DFT results

Ba2PdCrO6 in P-3m1; r²SCAN (remark: elastically unstable); density 6.20 g/cm³
Sr11Re4O24 in I4_1/a; r²SCAN; density 6.31 g/cm³
PaFe4P12 in Im-3; r²SCAN; density 5.88 g/cm³
B2 calcium oxide; r²SCAN (remark: elastically unstable); density 3.81 g/cm³ [measured: CaO (cubic, Fm-3m): density 3.4 g/cm³ (293 K)]
CeCo2As2 in I4/mmm; r²SCAN; density 8.17 g/cm³
RbTlF4 in Pbcm; r²SCAN; density 5.58 g/cm³ [measured: RbTlF4 (Pca21): density 5.77 g/cm³ (measured density)]
GaCr4Se8 in F-43m; r²SCAN; density 5.35 g/cm³
C8H8K2O8Zn in C2/c; r2SCAN+rVV10; density 2.11 g/cm³
CaW2O6 in C2/m; r2SCAN+U; density 7.02 g/cm³
C12H14BiBr5N2 in P21; r2SCAN+rVV10; density 2.80 g/cm³
Sr2CuGe2O7 in P-421m; r²SCAN; density 4.60 g/cm³
BaIn(AsO4)2 in C2/m; r²SCAN; density 4.68 g/cm³
LiNb3O8 in Cmcm; r²SCAN (remark: elastically unstable); density 3.96 g/cm³
CeAg2Si2 in I4/mmm; r²SCAN; density 7.10 g/cm³
Zr6MnAu2 in P-62m; r²SCAN; density 8.97 g/cm³
Ho2Co12P7 in P-6; r²SCAN; density 8.46 g/cm³
ZnMoO2 in R-3m; r2SCAN+U; density 5.97 g/cm³
NiPd in Pmma; r²SCAN; density 10.5 g/cm³
MgSe (magnesium selenide) in P4_2/mnm; r2SCAN+rVV10 (remark: elastically unstable); density 3.16 g/cm³ [measured: MgSe (rock salt, Fm-3m): density 4.21 g/cm³]
Zr5MnRu4 in P4/mmm; r²SCAN; density 8.65 g/cm³
In3SnS6 in P21/m; r2SCAN+rVV10 (remark: elastically unstable); density 5.04 g/cm³
La2IrPd3As4 in P-4m2; r²SCAN; density 9.29 g/cm³
C15 PuPt2; r²SCAN; density 18.4 g/cm³
Ag2VO2(PO4) (silver vanadium phosphorus oxide) in C2/m; r²SCAN; density 5.36 g/cm³